Formula, Space group, Case, Method, Mean distance to the nearest neighbour [Å], Shortest distance from Ti to its first shell of neighbours [Å], Longest distance from Ti to its first shell of neighbours [Å]
Ba2Ti2Co2As4O, "I4/mmm, no. 139", "under biaxial strain of +2.4% in the (001) plane, other dimensions fixed", GGA-PBE, 2.549, 2.068, 2.068